DFT results

| Compound | System | Theory | Remark | Result |
|---|---|---|---|---|
| dissociation of adsorbed CH3C into adsorbed CH3 and C on Si/Ti-terminated C54 TiSi2(131) (a < b < c setting) | - | optB88-vdW//rev-vdW-DF2 | the same calculation in rev-vdW-DF2 missed its lab check; the surface itself rearranges | activation energy from the adsorbed reactant 1.35 eV |
| the reaction Al(hfac)(CH3)2* → Al(CH3)2* + hfac* on Ru(0001) | hfac: hexafluoroacetylacetonate | optB88-vdW//rev-vdW-DF2 | the same calculation in rev-vdW-DF2 missed its lab check; only an estimate, as no saddle converged; further bonds break past the saddle | activation energy from the adsorbed reactant 0.95 eV; Ea,app (from the gas-phase reactant) -1.79 eV |
| the reaction C2H4* → 2 CH2* on Si/Ti-terminated Ti5Si3(0001) | - | r2SCAN+rVV10//rev-vdW-DF2 | the same calculation in rev-vdW-DF2 missed its lab check; run without spin, with rev-vdW-DF2's change with spin added; the program warned about an electronic state | activation energy from the adsorbed reactant 1.32 eV; Ea,app (from the gas-phase reactant) -0.79 eV |
| the reaction Cu(CH3C(O)CHC(CH2)O)(acac)* → Cu(acac)* + CH3C(O)CHC(CH2)O* on Al-terminated θ-CuAl2(001) | acac: acetylacetonate | optB88-vdW//rev-vdW-DF2 | the same calculation in rev-vdW-DF2 missed its lab check; the surface itself rearranges; a bond is so stretched that an adsorbate may be little more than its pieces | activation energy from the adsorbed reactant 0.47 eV |
| dissociation of adsorbed Al(CH3)3I into adsorbed Al(CH3)2I and CH3 on the Al-terminated Al3Ta(110) surface | - | RPBE//rev-vdW-DF2 | only an estimate, as no saddle converged | activation energy from the adsorbed reactant 0.45 eV |
| SiCl* dissociation to Cl* + Si* over Si-terminated CoSi2(111) | - | optB88-vdW//rev-vdW-DF2 | the same calculation in rev-vdW-DF2 missed its lab check | activation energy from the adsorbed reactant 0.52 eV |
| Ir(CH2CHCH2)(CO)(ads) → Ir(CO)(ads) + CH2CHCH2(ads) on Ir(111) | - | rev-vdW-DF2 | this method missed its lab check | activation energy from the adsorbed reactant 0.62 eV |
| SiF2(ads) → SiF(ads) + F(ads) on Si-terminated IrSi(011) (axes b < a < c) | - | optB88-vdW//rev-vdW-DF2 | the same calculation in rev-vdW-DF2 missed its lab check | activation energy from the adsorbed reactant 0.43 eV; Ea,app (from the gas-phase reactant) -2.31 eV |
| reaction BC* → B* + C* on Al/Ir-terminated IrAl(110) | - | rev-vdW-DF2 | this method missed its lab check | activation energy from the adsorbed reactant 1.29 eV |
| the reaction CH3CH2CH* → CH3CH2C* + H* on Mo(321) | - | RPBE//rev-vdW-DF2 | - | activation energy from the adsorbed reactant 0.44 eV |
| transfer of one hydrogen atom from adsorbed Mo(NH3)(PF3)2 to the Mo/N-terminated β-Mo2N(001) surface to leave adsorbed Mo(NH2)(PF3)2 | - | rev-vdW-DF2 | this method missed its lab check | activation energy from the adsorbed reactant 0.91 eV |
| Al(CH3)3I* → Al(CH3)2I* + CH3* on Al-terminated γ-TiAl(110) | - | RPBE//rev-vdW-DF2 | only an estimate, as no saddle converged; a reactant or product has no intact minimum; further bonds break past the saddle | activation energy from the adsorbed reactant 0.40 eV |
| dissociation of adsorbed RuCl4 into RuCl3* and Cl* on Al-terminated RuAl(100) | - | rev-vdW-DF2 | this method missed its lab check | activation energy from the adsorbed reactant 0.53 eV; Ea,app (from the gas-phase reactant) -6.31 eV |
| decomposition of chemisorbed or physisorbed CH2CHCH to surface-bound CHCHCH and H on Al/Ni-terminated NiAl(110) | - | RPBE//rev-vdW-DF2 | - | activation energy from the adsorbed reactant 0.71 eV |
| cyclo[C(CHCH)CHCHCHCH]_ads → cyclo[C(CHC)CHCHCHCH]_ads + H_ads at the rhodium (111) surface | - | RPBE//rev-vdW-DF2 | - | activation energy from the adsorbed reactant 0.59 eV |
| dissociation of adsorbed SiH2N(CH3)2 into adsorbed N(CH3)2 and SiH2 on Si-terminated hexagonal MoSi2(10-11) | - | RPBE//rev-vdW-DF2 | the surface itself rearranges; further bonds break past the saddle | activation energy from the adsorbed reactant 0.39 eV |
| TiNF_ad → TiN_ad + F_ad on the (100) facet of TiN terminated by both N and Ti | - | optB88-vdW//rev-vdW-DF2 | the same calculation in rev-vdW-DF2 missed its lab check | activation energy from the adsorbed reactant 1.72 eV |
| surface step SiFI(ads) → SiF(ads) + I(ads) on CsCl-structured RuSi(110) with mixed Ru/Si termination | - | RPBE//rev-vdW-DF2 | - | activation energy from the adsorbed reactant 0.14 eV |
| CH3N(C)CH2CN(CH)CH3(ads) → CH3N(C)CH2CNCH3(ads) + CH(ads) on Ni(111) | - | rev-vdW-DF2 | this method missed its lab check | activation energy from the adsorbed reactant 0.45 eV |
| decomposition of adsorbed Ti(CH3CH(CH2)CH3)F3 into adsorbed TiF3 and adsorbed CH3CH(CH2)CH3 on the Al-terminated (110) surface of Al3Ti | - | rev-vdW-DF2 | this method missed its lab check; the saddle has no imaginary mode on a rigid slab; the program warned about an electronic state | activation energy from the adsorbed reactant 0.89 eV |
| *WOF4 → *WF4 + *O over W(110) | - | rev-vdW-DF2 | this method missed its lab check | activation energy from the adsorbed reactant 0.14 eV; Ea,app (from the gas-phase reactant) -2.73 eV |
| the reaction SiH2I2* → SiH2I* + I* on Ni/Si-terminated NiSi(111) precovered with 2.6 Si per nm² | 1.16 nm² cell | RPBE//rev-vdW-DF2 | the reactant is unbound in this method, so this means little | activation energy from the adsorbed reactant 0.45 eV |
| reaction Ta(HN(CH3)2)(N(CH3)2)(NH)* → Ta(N(CH3)2)(NH)* + HN(CH3)2* on N-terminated ε-TaN(10-11) | - | rev-vdW-DF2 | this method missed its lab check | activation energy from the adsorbed reactant 1.29 eV |
| decomposition of chemisorbed or physisorbed CH3NC to surface-bound CH2NC and H on Co/Si-terminated CoSi(100) | - | r2SCAN+rVV10//rev-vdW-DF2 | the same calculation in rev-vdW-DF2 missed its lab check; the slab's lower magnetic state isn't used | activation energy from the adsorbed reactant 1.08 eV |
| the reaction SiClOC(CH3)(CHC(CH3)(O))* → acac* + SiCl* on Si-terminated PtSi(011) (axes b < a < c) | acac: acetylacetonate | rev-vdW-DF2 | this method missed its lab check; the barrier may be too low, as DFT didn't follow the whole path | activation energy from the adsorbed reactant 1.69 eV |
| SiI3N(CH3)2* dissociation to SiI2N(CH3)2* + I* over Si-terminated TiSi(210) (lattice constants b < c < a) | - | optB88-vdW//rev-vdW-DF2 | the same calculation in rev-vdW-DF2 missed its lab check | activation energy from the adsorbed reactant 0.09 eV; Ea,app (from the gas-phase reactant) -1.40 eV |
| ring-to-chain isomerization of adsorbed C6 on Si-terminated Mo3Si(110) | chain-C6: a chain of bare carbon atoms, ring-C6: a ring of bare carbon atoms | rev-vdW-DF2 | this method missed its lab check | activation energy from the adsorbed reactant 0.71 eV |
| dissociation of adsorbed SiCl3F into SiCl2F* and Cl* on Si-terminated NbSi2(10-12) | - | optB88-vdW//rev-vdW-DF2 | the same calculation in rev-vdW-DF2 missed its lab check | activation energy from the adsorbed reactant 0.57 eV; Ea,app (from the gas-phase reactant) 0.08 eV |
| cyclo[C(O)CH2CHCHCHCHCHCH]_ads → cyclo[C(O)CHCHCHCHCHCHCH]_ads + H_ads at the copper (111) surface | - | RPBE//rev-vdW-DF2 | the reactant is unbound in this method, so this means little | activation energy from the adsorbed reactant 1.04 eV |
| reaction H2* → 2 H* on Al/Sc-terminated Al3Sc(111) precovered with 10.3 H per nm² | cell cross-section 1.16 nm^2 | r2SCAN+rVV10//rev-vdW-DF2 | the same calculation in rev-vdW-DF2 missed its lab check on clean surfaces' barriers | activation energy from the adsorbed reactant 0.77 eV; reverse reaction barrier with respect to separately adsorbed products 0.84 eV; Ea,app (from the gas-phase reactant) 0.65 eV; transition-state destabilization relative to the clean surface, both energies referenced to the gas (positive = less stable) 0.51 eV |